{"compound": "gaseous CoHCpBr(CO)", "method": "ωB97X-D3(BJ)", "remark": "a species has a lower, rearranged form", "permanent electric dipole moment (μ) [D]": 5.36}
{"compound": "gaseous Co((CH3)3CNH)(acac)", "system": "acac: acetylacetonate", "method": "ωB97X-D3(BJ)", "permanent electric dipole moment (μ) [D]": 2.33}
{"compound": "gaseous IrH(MeCp)Br", "method": "ωB97X-D3(BJ)", "permanent electric dipole moment (μ) [D]": 6.10}
{"compound": "gaseous Ca(C9H18N)2(tmeda) (C9H18N has SMILES CC1(C)CCCC(C)(C)[N-]1)", "system": "derived from the crystal (space group C2/c, 2 formula units per primitive cell)", "method": "rev-vdW-DF2", "net dipole moment [D]": 8.02, "mean Ca–N bond distance [Å]": 2.473}
{"compound": "gaseous RhH(C2H4)(CH3O)(acac)", "system": "acac: acetylacetonate", "method": "ωB97X-D3(BJ)", "permanent electric dipole moment (μ) [D]": 3.65}
{"compound": "gaseous SiBr2I2", "method": "ωB97X-D3(BJ)", "permanent electric dipole moment (μ) [D]": 0.43}
{"compound": "gaseous Mn(C12H28NP2S2)2 (C12H28NP2S2 has SMILES CC(C)P(=S)(N=P([S-])(C(C)C)C(C)C)C(C)C)", "system": "derived from the crystal (space group P-1, 2 formula units per primitive cell)", "method": "rev-vdW-DF2", "net dipole moment [D]": 0.11, "mean Mn–S bond distance [Å]": 2.399}
{"compound": "gaseous Al(GeH2Cl)Cl2", "method": "ωB97X-D3(BJ)", "permanent electric dipole moment (μ) [D]": 3.34}
{"compound": "gaseous Fe(C10H12O)(CO)3 (C10H12O has SMILES CC(=O)C=CC1=CCCC=C1)", "system": "derived from the crystal (space group P21/c, 4 formula units per primitive cell)", "method": "rev-vdW-DF2", "net dipole moment [D]": 4.81, "minimum harmonic wave number [cm^-1]": 33, "mean Fe–C bond distance [Å]": 1.963}
{"compound": "gaseous SiClI(CH3)2", "method": "ωB97X-D3(BJ)", "permanent electric dipole moment (μ) [D]": 2.46}
{"compound": "gaseous Fe(C8H10O4)(CO)3 (C8H10O4 has SMILES C=C(C(=C)C(=O)OC)C(=O)OC)", "system": "from the crystal with space group P21/c, 4 formula units per primitive cell", "method": "rev-vdW-DF2", "net dipole moment [D]": 4.03, "minimum harmonic wave number [cm^-1]": 31, "mean Fe–C bond distance [Å]": 1.947}
{"compound": "gaseous MoOClI3", "method": "ωB97X-D3(BJ)", "permanent electric dipole moment (μ) [D]": 0.55}
{"compound": "gaseous CH3SiH(CH3)SiHClCH3", "method": "ωB97X-D3(BJ)", "permanent electric dipole moment (μ) [D]": 1.69}
{"compound": "gaseous Fe(C15H19O)(C5H5) (C15H19O has SMILES c1c[cH-]c(OC2C3CC4CC(C3)CC2C4)c1)", "system": "derived from the crystal (space group P21/c, 4 formula units per primitive cell)", "method": "rev-vdW-DF2", "net dipole moment [D]": 1.37, "mean Fe–C bond distance [Å]": 2.038}